Computed values

LaCuSn in P63mc was studied in HSE06 (remark: doubtful), where its formation enthalpy equals -0.7 eV/atom.
Within r2SCAN+SOC, ScLu3Zr2 in #189 is found to have a formation enthalpy of 0.0 eV/atom.